Formula & Symmetry & Theory & Remark & net magnetization [Bohr magnetons per atom] \\
\hline
Sr3Ge2P2 & P21/m & r2SCAN+rVV10 & - & 0.00 \\
rock-salt thorium monocarbide & - & r²SCAN & - & 0.00 \\
YAg3In2 & P-3m1 & r²SCAN & - & 0.00 \\
Pb3In3Mo2S4 & P3m1 & r²SCAN & - & 0.00 \\
VRu & P4/nmm & r²SCAN & - & 0.00 \\
Nb15Si4N21 & P-6m2 & r²SCAN & the magnetic order is undecided & 0.04 \\
KCoO2 & P21/c & r2SCAN+U+rVV10 & - & 0.00 \\
La5Mg & P4/mmm & PBEsol & - & 0.00 \\
ZnB2S4 & I-4 & r²SCAN & - & 0.00 \\
MgBeTi2V2O8 & C2221 & r2SCANh & - & 0.00 \\
SrPt2O4 & P42/mmc & r²SCAN & - & 0.00 \\
Pd3S4 & Pm-3n & r²SCAN & the magnetic order is undecided & 0.28 \\
Ta16B15 & C2 & r²SCAN & - & 0.00 \\
Li2CuTaSe4 & P-42m & HSE06 & - & 0.00 \\
NaRhPdSb & P4/nmm & PBEsol & - & 0.00 \\
3R delafossite YCuO2 & - & r²SCAN & - & 0.00 \\
AgHg2GaTe4 & I-4 & HSE06+D3 & - & 0.00 \\
MgSiBP3 & Cc & r²SCAN & - & 0.00 \\
Tl2HgS4 & I-4 & r2SCAN+rVV10 & - & 0.00 \\
HfTiTa2Re4 & P4/mmm & r²SCAN & - & 0.00 \\
Sr6CoAl2Ta3O18 & Immm & r2SCAN+rVV10 & - & 0.00 \\
Be6B & R-3 & r²SCAN & - & 0.00 \\
Co2Pt & Cmcm & r²SCAN & - & 1.40 \\
BeMoN2 & P63mc & r2SCAN+rVV10 & - & 0.00 \\
Ba4Bi2Te & I-42d & r2SCAN+rVV10 & - & 0.00 \\
CaMgCoH6 & F-43m & r²SCAN & - & 0.00 \\
chalcopyrite zinc tin arsenide & I-42d & HSE06+D3 & - & 0.00 \\
CuGe2P3 & Imm2 & HSE06 & - & 0.00 \\
VWO4 & P-421m & r2SCAN+U & - & 0.00 \\
TlAg4In3S8 & P-4m2 & r2SCAN+rVV10 & - & 0.00 \\
Sc4TiB4N3 & P-3m1 & r²SCAN & - & 0.00 \\
WSeS (tungsten sulfoselenide) & Cm & r2SCAN+rVV10 & - & 0.00 \\